Calculated properties

Within GGA-PBEsol, grain boundary diffusion of P along the Σ7 (321)[-111] symmetric tilt boundary in fcc Ir (remark: the same calculation in r2SCAN missed its lab check) is found to have an energy barrier for migration along [-111] of the pair formed by P on an Ir site and an Ir vacancy of 1.47 eV, an energy barrier for migration along [1-45] of the pair formed by P on an Ir site and an Ir vacancy of 1.56 eV, an Em of the P interstitial/interstitialcy along [-111] of 1.89 eV and an Em of the P interstitial/interstitialcy along [1-45] of 2.63 eV.